{"formula": "KSmS2", "sg": "R-3m", "case": "element: S, hole: whole", "xc": "r2SCAN, with a whole hole", "first-inflection energy of the sulfur K absorption edge with a full 1s core hole [eV]": 2470.2, "S K-edge first-peak energy with a full core hole [eV]": 2473.6, "S K-edge XANES first-peak cross section (full core hole) [Mb]": 0.126, "S K-edge XAS energy at maximum intensity, E_max (FCH) [eV]": 2477.1}